Al in place of Zr at the 180° domain wall on (100) in polar orthorhombic (Pca21) ZrO2, with the tetragonal pattern kept and the polar layers in register, charge -1, defect at (0, 0, 0) of the non-polar parent's cell, one defect per 51 Å² of wall, wall moving with oxygen staying in its cation tetrahedron by r2SCAN on r2SCAN+rVV10 geometries (remark: not checked against measurements; the fixed cell favours places midway through a step; depends on the cell's width; uncorrected for its images' field, which can attract the wall) → overall energy barrier for the domain wall to pass the defect, easier direction 0.309 eV, maximum cumulative energy rise as the domain wall passes the defect, harder direction 0.319 eV
vacancy of oxygen at the 180-degree domain wall on (010) in polar orthorhombic (Pca21) HfO2, tetragonal mode in phase across the wall, in-register polar layers, +1 charge state, defect position (0.25, 0.25, 0.25) in nonpolar parent cell units, O site of coordination number 4, one defect every 53 Å² of wall, non-crossing wall motion (O within its cation tetrahedron) by LDA on r2SCAN+rVV10 geometries (remark: not checked against measurements; uncorrected for its images' field, which can attract the wall) → overall energy barrier for the domain wall to pass the defect, easier direction 0.659 eV, maximum cumulative energy rise as the domain wall passes the defect, harder direction 0.659 eV